Task: estimate the PBEsol on rescaled r2SCAN geometries result for cleavage through a sheet of interstitial H in the (0001) plane of Ru (P63/mmc) (5.26 H per nm² or 1 per 3 primitive cells of the plane, neutral cell, cut between atomic planes 2.13 Å apart).
Answer: change in relaxed work of separation per H atom (bulk-to-surface segregation energy, negative if embrittling) -0.99 eV and change in relaxed work of separation ΔW$_{sep}$/W$_{sep}$,0 relative to the pure crystal -13.8 %